Sc2MnNiO6 [#14], start: r²SCAN by DFT (r2SCAN) → band gap of the r2SCAN run from which G0W0 starts 1.83 eV
TiFe3Na3O8 [#10], start: r²SCAN by DFT (r2SCAN) → band gap of the r2SCAN run from which G0W0 starts 1.24 eV